Calculated properties

DFT-PBEsol predicts that the band of the umbrella of CH3 bonded to Si (3 modes per cell) at the reacting site after the step O-H* + SiMe3Cl → O-SiMe3* + HCl on amorphous SiO2 slab bearing 4.1 OH per square nanometer of surface (1.5 nm² cell) (remark: not checked against measurements; one small patch, and a learned potential made the glass; the product may have lower forms; rough, from few k-points) has an I_IR per cell (in-plane, x + y) of 230 km/mol. rev-vdW-DF2 predicts that the band of the O-H stretch of OH bonded to Ge (2 modes per cell) at the reacting site after the step O-H* + MoO2Cl2 → O-MoO2Cl* + HCl on Ge(100)-2×1 saturated with one OH and one H per dimer (OH groups aligned on one side of the row) (1.3 nm² cell) (remark: not checked against measurements; the product may have lower forms) has an IR band intensity per simulation cell (electric field along the surface normal) of 42 km/mol. DFT-PBEsol predicts that the band of the skeletal bend at Mo bonded to Cl and four O (mixed with the skeletal bend at Hf bonded to seven O; one mode per cell) at the reacting site after the step MoO2Cl2 → MoO2Cl* + Cl* on adsorbate-free monoclinic HfO2(-111) (1.3 nm² cell) (remark: not checked against measurements; the product may have lower forms; rough, from few k-points) has an I_IR per cell (in-plane, x + y) of 13 km/mol. DFT-PBEsol predicts that the band of the umbrella of GeH3 bonded to Si (one mode per cell) at the reacting site after the step GeH4(g) → GeH3* + H* (at two neighbouring top atoms (bare Si and bare Si)) on otherwise H-covered Si(111) (1.2 nm² cell) (remark: not checked against measurements; the product may have lower forms) has an IR band intensity per simulation cell (electric field along the surface normal) of 72 km/mol.